First-principles data

* La2CdO4 [Cmce]: DFT (PBEsol) ρ_calc 6.804 g/cm3, average nearest-neighbour interatomic distance 2.213 Å, unit-cell edge length a 5.872 Å, unit-cell parameter b 12.47 Å, length of lattice vector c 6.057 Å, average of the 4 shortest interatomic distances from the Cd site 2.204 Å
* AuMn2Ni2 [P4/mbm], at the lattice parameters of Ti2Ni2Au: r2SCAN meta-GGA net magnetic moment μ 1.83 Bohr magnetons per atom
* TaSSe, sheet, +3% uniaxial strain along a shortest lattice vector, other dimensions held: DFT (PBEsol) (remark: doubtful) WF 5.80 eV
* CuFe2Ni9 [P4/mmm]: DFT-LDA net magnetic moment μ 0.87 Bohr magnetons per atom
* AuZn5 [P21/m], -2.25% isotropic strain within the (010) plane: r2SCAN meta-GGA volume 14.7 Å³ per atom
* Ag2CoNi [P-6m2]: EAM (force field) lowest optical-branch frequency at the BZ center (negative for an imaginary mode) 33.84 1/cm
* Ge4RuCo4Ni [P4/mmm]: DFT (PBEsol) N(E) within ~0.2 eV of E_F 0.919 states/eV per atom, spin polarization P close to the Fermi level -37.08 %, maximum atom-resolved spin moment 0.558 Bohr magnetons
* CaGa3Zn [I-4m2]: PET-MAD-S 1.6 (machine-learned potential) bulk elastic modulus 59 GPa
* Mo2O8W [P-3m1]: DFT-LDA N(E) within ~0.4 eV of E_F 0.279 states/eV per atom
* B2PbSnTi4 [P2/m]: MACE-MPA-0 (machine-learned potential) volume 16.4 Å³ per atom
* CoKO2 [R-3m]: PET-MAD-S 1.6+D3(BJ) (machine-learned potential) bulk elastic modulus 146 GPa
* B2InN4Sc [I-42m]: DFT-LDA (remark: doubtful) effective mass of electrons 0.64 m_e